DFT results

Formula; Symmetry; System; Method; Surface energy [J/m2]
Y2CN2O2; P-3m1; (11-20) surface, 7.4 Å film; r2SCAN+rVV10; 1.24